{"formula": "Ba2Ca3As2O2", "sg": "I4/mmm", "xc": "HSEsol", "computed Eg (direct) [eV]": 1.862}
{"formula": "CrSb", "sg": "P63/mmc, hexagonal", "case": "in the unit cell of CrAs", "xc": "PBE", "net spin moment [μ_B/atom]": 0.99}
{"formula": "GaAuO2", "sg": "P63/mmc, hexagonal", "xc": "PBE", "unit-cell edge length a [Å]": 3.053, "c-axis length [Å]": 12.44, "density ρ [g/cm³]": 9.882, "mean nearest-neighbour distance [Å]": 2.047}
{"formula": "fluorite-type CoSi2", "case": "-2.25% biaxial (111) strain at constant perpendicular cell length", "xc": "GFN1-xTB (tight binding)", "E_strained − E_unstrained [meV atom⁻¹]": 17.48, "half-trace of the in-plane stress tensor (compression negative) [GPa]": -9.882}